Calculated properties

* SrLaAu₃ in Cmcm, no. 63, (010) face: r2SCAN meta-GGA vacuum work function 2.6 eV
* MnNi₃ in I4/mmm, no. 139, (114) face: r2SCAN meta-GGA vacuum work function 4.7 eV
* ThNi2H6 in P6/mmm, (11-22) surface, no spin: r2SCAN meta-GGA vacuum work function 3.7 eV
* LiCu2P2 in I4/mmm, (103) surface: r2SCAN meta-GGA vacuum work function 4.8 eV
* W₂B in I4/mcm, no. 140, (101) face: r2SCAN meta-GGA vacuum work function 4.4 eV
* GdPdZn₂ in Cmcm, no. 63, (112) face: r2SCAN meta-GGA vacuum work function 3.8 eV
* V4Zn5 in I4/mmm, (110) surface: r2SCAN meta-GGA vacuum work function 4.2 eV
* B2 TiZn in Pm-3m, no. 221, (111) face: r2SCAN meta-GGA vacuum work function 3.7 eV
* C49-TiSi₂, (130) face: r2SCAN meta-GGA vacuum work function 4.3 eV; vs observed: TiSi2 (Fddd): work function 4 eV (approximate mid-value of reported values)
* Ti₂Pd₂Cu in Cmcm, no. 63, (100) face: r2SCAN meta-GGA vacuum work function 4.6 eV
* MnFeAl₁₂ in Amm2, no. 38, (110) face: r2SCAN meta-GGA vacuum work function 4.3 eV
* Th₂NiC in Cmcm, no. 63, (150) face, treated as non-magnetic: r2SCAN meta-GGA vacuum work function 3.3 eV
* TmPt₂B in P6₂22, no. 180, (11-22) face: r2SCAN meta-GGA vacuum work function 4.3 eV
* MnIrO₄ in Cmmm, no. 65, (010) face: r2SCAN meta-GGA vacuum work function 6.5 eV
* Ca₂Rh₅B₄ in Fmmm, no. 69, (010) face: r2SCAN meta-GGA vacuum work function 3.1 eV
* Th₂Tc₂C₃ in C2/m, no. 12, (31-1) face: r2SCAN meta-GGA vacuum work function 3.0 eV